Simulation summary

Calculations on SrRhAl<sub>4</sub>Ge<sub>2</sub> in P4/mmm, #123 with DFT-r2SCAN yield a density of 4.86 g/cm³, an energy above competing phases of 16 meV/atom, a cohesive energy of 4.29 eV/atom and a states at Fermi level of 0.17 per eV per atom. With DFT-r2SCAN, we obtain for Cu<sub>3</sub>Sn<sub>4</sub> in R-3m, #166 a density of 7.87 g/cm³, an energy above competing phases of 55 meV/atom, a cohesive energy of 3.45 eV/atom and a states at Fermi level of 0.33 per eV per atom. With DFT-r2SCAN, we obtain for Fe3Pd2SiSe12 in C2/c a density of 5.52 g/cm³, an energy above competing phases of 59 meV/atom, a cohesive energy of 3.48 eV/atom and a states at Fermi level of 0.22 per eV per atom. With DFT-r2SCAN, we obtain for Sr4YRh5Al20Si10 in P4/m a density of 4.05 g/cm³, an energy above competing phases of 5 meV/atom, a cohesive energy of 4.51 eV/atom and a states at Fermi level of 0.23 per eV per atom. With DFT-r2SCAN, we obtain for La<sub>3</sub>Cu<sub>3</sub>BiSb<sub>3</sub> in R3m, #160 a density of 7.40 g/cm³, an energy above competing phases of 124 meV/atom, a cohesive energy of 4.14 eV/atom and a states at Fermi level of 0.12 per eV per atom. With DFT-r2SCAN, we obtain for Zr8Re in P-6m2 a density of 7.70 g/cm³, an energy above competing phases of 158 meV/atom, a cohesive energy of 5.82 eV/atom and a states at Fermi level of 1.05 per eV per atom. With r2SCAN+U, we obtain for cuprous ferrite in Pna2<sub>1</sub>, #33 a density of 5.29 g/cm³ and an energy above competing phases of 135 meV/atom. When CuFeO2 (delafossite, R-3m) is measured, the density is 5.503 g/cm³ (calculated from lattice constants, X-ray cell). Calculations on PtSiS in Pca2<sub>1</sub>, #29 with r2SCAN+rVV10 yield a density of 8.72 g/cm³, an energy above competing phases of -85 meV/atom and a cohesive energy of 5.51 eV/atom. With DFT-r2SCAN, we obtain for Ca<sub>2</sub>CuZnAl<sub>2</sub>Sb<sub>2</sub>O<sub>12</sub> in P4<sub>2</sub>/n, #86 a density of 5.61 g/cm³, an energy above competing phases of 56 meV/atom and a cohesive energy of 5.11 eV/atom. Calculations on Te8S in C2 with r2SCAN+rVV10 yield a density of 5.89 g/cm³, an energy above competing phases of 10 meV/atom and a cohesive energy of 2.56 eV/atom. With DFT-r2SCAN, we obtain for Nb<sub>2</sub>CN in R-3m, #166 a density of 7.94 g/cm³, an energy above competing phases of 62 meV/atom, a cohesive energy of 7.25 eV/atom and a states at Fermi level of 0.29 per eV per atom. With DFT-r2SCAN, we obtain for Ta2WMo3 in P-3m1 a density of 14.14 g/cm³, an energy above competing phases of 7 meV/atom, a cohesive energy of 6.94 eV/atom and a states at Fermi level of 0.47 per eV per atom. Calculations on Sc3NbP4 in P63/mmc with DFT-PBEsol yield a density of 4.22 g/cm³, an energy above competing phases of 38 meV/atom and a states at Fermi level of 0.06 per eV per atom. Calculations on NaLiMgTe<sub>2</sub> in P3m1, #156 with r2SCAN+rVV10 yield a density of 3.72 g/cm³ and a cohesive energy of 3.04 eV/atom. With DFT-r2SCAN, we obtain for Al<sub>2</sub>Ta<sub>6</sub>O<sub>11</sub> in P-3m1, #164 a density of 9.86 g/cm³, an energy above competing phases of -9 meV/atom and a cohesive energy of 7.23 eV/atom. Calculations on ErCuO2 in P63/mmc with r2SCAN+U yield a density of 7.35 g/cm³ and an energy above competing phases of 21 meV/atom. With DFT-r2SCAN, we obtain for Mn<sub>2</sub>Ni<sub>3</sub>Sb<sub>2</sub> in Immm, #71 a density of 8.08 g/cm³, an energy above competing phases of 189 meV/atom, a cohesive energy of 3.77 eV/atom and a states at Fermi level of 0.50 per eV per atom. Calculations on BiSbTe4 in Cm with r2SCAN+rVV10 yield a density of 6.73 g/cm³, an energy above competing phases of 40 meV/atom and a cohesive energy of 2.69 eV/atom. With DFT-r2SCAN, we obtain for lead hafnate in R3c, #161 a density of 10.11 g/cm³, an energy above competing phases of 18 meV/atom and a cohesive energy of 6.30 eV/atom. With DFT-r2SCAN, we obtain for Sc4O3N in Pm-3m a density of 4.53 g/cm³, an energy above competing phases of 46 meV/atom and a states at Fermi level of 0.33 per eV per atom. With r2SCAN+D4, we obtain for WO2(SeO3) in P21/m a density of 5.83 g/cm³ and an energy above competing phases of 37 meV/atom. With DFT-r2SCAN, we obtain for ScMnRh<sub>2</sub> in P4/mmm, #123 a density of 8.30 g/cm³, an energy above competing phases of 43 meV/atom, a cohesive energy of 5.29 eV/atom and a states at Fermi level of 0.36 per eV per atom. With DFT-r2SCAN, we obtain for Pb<sub>2</sub>SnGeS<sub>4</sub> in R3m, #160 a density of 6.15 g/cm³, an energy above competing phases of 104 meV/atom and a cohesive energy of 3.52 eV/atom. With DFT-r2SCAN, we obtain for ScAg<sub>4</sub> in I4/m, #87 a density of 8.91 g/cm³, an energy above competing phases of -12 meV/atom, a cohesive energy of 3.29 eV/atom and a states at Fermi level of 0.36 per eV per atom.